First-principles data

Crystal & Space group & System & Theory & Remark & Result \\
\hline
Si2ON2 & Cmc21 & Li on Si's site & HSE & - & photoluminescence linewidth at 300 K for recombination of a conduction-band electron with the defect in charge state -2 0.81 eV \\
rutile SnO2 & P42/mnm & interstitial Ni & DD-RSH-CAM & a lower state may be missing; this method missed its lab check on levels & photoluminescence linewidth at 300 K for recombination of a conduction-band electron with the defect in charge state +3 0.78 eV \\
ferroelectric LN & R3c, rhombohedral & Ga$_\text{Li}$ & HSE & - & luminescence band width at 300 K for capture of a hole by the defect with charge +1 0.60 eV \\
cubic calcium difluoride & - & Hf$_\text{Ca}$ & HSE & - & luminescence band width at 300 K for capture of a hole by the defect with charge +1 0.80 eV \\
bromellite (beryllia) & - & Sb$_\text{Be}$ & HSE & - & luminescence band width at 300 K for capture of a hole by the defect with charge 0 0.86 eV \\
hafnon (hafnium orthosilicate) & - & W$_\text{i}$ & HSE & a lower state may be missing; this method missed its lab check on levels & photoluminescence linewidth at 300 K for recombination of a conduction-band electron with the defect in charge state +3 0.67 eV \\
GaN (gallium(III) nitride) & - & Ti$_\text{Ga}$ & DD-RSH-CAM & this method missed its lab check on levels & luminescence band width at 300 K for capture of a hole by the defect with charge 0 0.60 eV \\
ZnTe (zinc telluride) & - & Al$_\text{i}$ & HSE & a lower state may be missing; the guest may have taken a host atom's site; this method missed its lab check on levels & photoluminescence linewidth at 300 K for recombination of a conduction-band electron with the defect in charge state +2 0.31 eV \\
α-Ga2O3 & R-3c & Ti on Ga's site & DD-RSH-CAM & this method missed its lab check on levels & luminescence band width at 300 K for capture of a hole by the defect with charge 0 0.77 eV \\
YAl$_{3}$N$_{4}$ & Cm, monoclinic & C$_\text{N}$, an ordered alloy, on the 2a site with 2 Al + 2 Y neighbours at a mean 1.99 Å & DD-RSH-CAM & this method missed its lab check on levels & luminescence band width at 300 K for capture of a hole by the defect with charge -1 0.51 eV \\
hexagonal lanthanum(III) oxide & - & Ru$_\text{i}$ & HSE & a lower state may be missing; this method missed its lab check on levels & luminescence band width at 300 K for capture of a hole by the defect with charge +1 0.73 eV \\
3C-SiC & F-43m & Sn on C's site & HSE & - & photoluminescence linewidth at 300 K for recombination of a conduction-band electron with the defect in charge state +1 0.44 eV \\